{"compound": "LaCoBN", "space_group": "P4/nmm, #129", "method": "r²SCAN+SOC", "electronic density of states near the Fermi level (within about 0.4 eV) [states/eV per atom]": 0.297}
{"compound": "Au4Al3 intermetallic", "space_group": "I4/mmm, #139", "system": "neutral C interstitial (C_i), cell size N_atoms = 35", "method": "r²SCAN", "electronic density of states near the Fermi level (within about 0.4 eV) [states/eV per atom]": 0.221}
{"compound": "NbAu4Ag intermetallic", "space_group": "P4/mmm, #123", "system": "neutral vacancy on the Ag sublattice (VAg), cell size N_atoms = 24", "method": "r²SCAN", "electronic density of states near the Fermi level (within about 0.4 eV) [states/eV per atom]": 0.473}
{"compound": "Ni7Si (nickel silicide)", "space_group": "Fm-3m, #225", "method": "r²SCAN", "electronic density of states near the Fermi level (within about 0.4 eV) [states/eV per atom]": 0.910, "electron spin polarization in an energy window around EF [%]": -57.82, "highest spin moment of any atom [μ_B]": 0.830}
{"compound": "BaMg2AgGa intermetallic", "space_group": "I4mm, #107", "system": "Rb-for-Ba substitution (RbBa), 1 of 5 replaced", "method": "HSE", "electronic density of states near the Fermi level (within about 0.4 eV) [states/eV per atom]": 0.461}
{"compound": "Fe6PdNi5", "space_group": "Cmmm", "method": "r²SCAN", "electronic density of states near the Fermi level (within about 0.4 eV) [states/eV per atom]": 0.616, "electron spin polarization in an energy window around EF [%]": -56.82, "highest spin moment of any atom [μ_B]": 3.044}
{"compound": "TiNbMo6 intermetallic", "space_group": "Amm2, #38", "system": "neutral antisite Ti on the Mo sublattice (TiMo) (site 1 of 4), cell size N_atoms = 32", "method": "HSE", "electronic density of states near the Fermi level (within about 0.4 eV) [states/eV per atom]": 0.615}
{"compound": "D019 WCo3", "system": "Li-for-Co substitution (LiCo), 1 of 18 replaced", "method": "r²SCAN", "electronic density of states near the Fermi level (within about 0.4 eV) [states/eV per atom]": 0.627, "electron spin polarization in an energy window around EF [%]": -1.87, "M_tot per cell [μ_B]": 6.945, "highest spin moment of any atom [μ_B]": 0.811}
{"compound": "Si6C", "space_group": "R3m, #160", "system": "neutral vacancy on the Si sublattice (VSi) (site 10 of 12), cell size N_atoms = 42", "method": "HSE", "electronic density of states near the Fermi level (within about 0.4 eV) [states/eV per atom]": 0.147}
{"compound": "RuNiAl12 intermetallic", "space_group": "Amm2, #38", "system": "neutral H interstitial (H_i), cell size N_atoms = 28", "method": "HISS", "electronic density of states near the Fermi level (within about 0.4 eV) [states/eV per atom]": 0.318}
{"compound": "Y8GeSe3S3", "space_group": "R-3m, #166", "method": "HSE", "electronic density of states near the Fermi level (within about 0.4 eV) [states/eV per atom]": 0.352}
{"compound": "rock-salt scandium monoselenide", "system": "La-for-Sc substitution (LaSc), 1 of 16 replaced", "method": "GGA-PBEsol", "electronic density of states near the Fermi level (within about 0.4 eV) [states/eV per atom]": 0.626}
{"compound": "ZrNi4P2", "space_group": "P42/mnm", "method": "GGA-PBEsol", "electronic density of states near the Fermi level (within about 0.4 eV) [states/eV per atom]": 0.693}
{"compound": "B31 nickel monosilicide", "system": "neutral antisite Si on the Ni sublattice (SiNi), cell size N_atoms = 32", "method": "optPBE-vdW", "electronic density of states near the Fermi level (within about 0.4 eV) [states/eV per atom]": 0.340}
{"compound": "Zr2WMoS8", "space_group": "Pm", "system": "Ta substituting for Zr (site 2 of 2), 1 in 8", "method": "r²SCAN", "electronic density of states near the Fermi level (within about 0.4 eV) [states/eV per atom]": 0.509}
{"compound": "LiZrMn2Se6", "space_group": "P-3m1", "system": "neutral Se-on-Mn antisite, 30-atom cell", "method": "r²SCAN+rVV10", "electronic density of states near the Fermi level (within about 0.4 eV) [states/eV per atom]": 0.309, "electron spin polarization in an energy window around EF [%]": 90.53, "M_tot per cell [μ_B]": 18, "highest spin moment of any atom [μ_B]": 3.899}
{"compound": "Mg2Cu3Zn intermetallic", "space_group": "P6_3/mmc, #194", "system": "Li-for-Zn substitution (LiZn), 1 of 6 replaced", "method": "GGA-PBEsol", "electronic density of states near the Fermi level (within about 0.4 eV) [states/eV per atom]": 0.348}
{"compound": "purple gold (AuAl2)", "system": "Zn-for-Al substitution (ZnAl), 1 of 16 replaced", "method": "DFT-LDA", "electronic density of states near the Fermi level (within about 0.4 eV) [states/eV per atom]": 0.299}
{"compound": "BaPt2Al2 intermetallic", "space_group": "P4/nmm, #129", "method": "r²SCAN+D3(BJ)", "electronic density of states near the Fermi level (within about 0.4 eV) [states/eV per atom]": 0.530}
{"compound": "ordered Mg2.5Zn0.5Ga", "space_group": "P6_3/mmc, #194", "system": "Li-for-Zn substitution (LiZn), 1 of 6 replaced", "method": "r²SCAN", "electronic density of states near the Fermi level (within about 0.4 eV) [states/eV per atom]": 0.261}
{"compound": "Rh2NiInC (rhodium nickel indium carbide)", "space_group": "P4/mmm, #123", "method": "HSE", "electronic density of states near the Fermi level (within about 0.4 eV) [states/eV per atom]": 0.348}
{"compound": "LaCo3Ga2 intermetallic", "space_group": "P6/mmm, #191", "system": "Zn-for-Ga substitution (ZnGa), 1 of 12 replaced", "method": "GGA-PBEsol", "electronic density of states near the Fermi level (within about 0.4 eV) [states/eV per atom]": 1.093, "electron spin polarization in an energy window around EF [%]": -20.38, "M_tot per cell [μ_B]": 3.277, "highest spin moment of any atom [μ_B]": 0.535}
{"compound": "Ru3CoNi2Al6 intermetallic", "space_group": "Amm2, #38", "system": "Au-for-Ru substitution (AuRu) (next to 8 Al, 2 Co, 1 Ni and 3 Ru), 1 of 6 replaced", "method": "WC", "electronic density of states near the Fermi level (within about 0.4 eV) [states/eV per atom]": 0.391}
{"compound": "A15 Mo3Al", "system": "Nb-for-Al substitution (NbAl), 12.5% Nb substitution", "method": "r²SCAN", "electronic density of states near the Fermi level (within about 0.4 eV) [states/eV per atom]": 0.474}
{"compound": "Au5Ag6Ga", "space_group": "C2/m", "system": "neutral Au vacancy (next to 6 Ag and 6 Au), 36-atom cell", "method": "r²SCAN", "electronic density of states near the Fermi level (within about 0.4 eV) [states/eV per atom]": 0.282}
{"compound": "La2Pd5Ge2", "space_group": "P4/mmm", "system": "neutral Pd vacancy (14-fold site), 36-atom cell", "method": "r²SCAN", "electronic density of states near the Fermi level (within about 0.4 eV) [states/eV per atom]": 0.482}
{"compound": "PdAl2 intermetallic", "space_group": "Fm-3m, #225", "system": "Zr-for-Al substitution (ZrAl), 1 of 16 replaced", "method": "HISS", "electronic density of states near the Fermi level (within about 0.4 eV) [states/eV per atom]": 0.355}
{"compound": "Zr3Ni4Si2 (zirconium nickel silicide)", "space_group": "P31m, #157", "system": "neutral vacancy on the Zr sublattice (VZr), cell size N_atoms = 27", "method": "GGA-PBEsol", "electronic density of states near the Fermi level (within about 0.4 eV) [states/eV per atom]": 0.780}
{"compound": "NbN (niobium nitride)", "space_group": "P-62m, #189", "system": "Mo-for-Nb substitution (MoNb) (3-fold site), 1 of 18 replaced", "method": "GGA-PBEsol", "electronic density of states near the Fermi level (within about 0.4 eV) [states/eV per atom]": 0.211}
{"compound": "La3CuAl3Si2", "space_group": "P-62m", "method": "DFT-LDA", "electronic density of states near the Fermi level (within about 0.4 eV) [states/eV per atom]": 0.460}
{"compound": "TaNi", "space_group": "P4/nmm", "method": "r²SCAN", "electronic density of states near the Fermi level (within about 0.4 eV) [states/eV per atom]": 0.502, "arithmetic mean of the Voigt and Reuss shear moduli [GPa]": 87.76, "E_VRH [GPa]": 233.3, "single-crystal elastic constant C11 [GPa]": 300.2, "single-crystal elastic constant C12 [GPa]": 197.4, "single-crystal elastic constant C13 [GPa]": 177.3}
{"compound": "Sr2Ca2FePtO8", "space_group": "Amm2, #38", "method": "r²SCAN-L", "electronic density of states near the Fermi level (within about 0.4 eV) [states/eV per atom]": 0.204, "electron spin polarization in an energy window around EF [%]": -1.25, "highest spin moment of any atom [μ_B]": 3.044}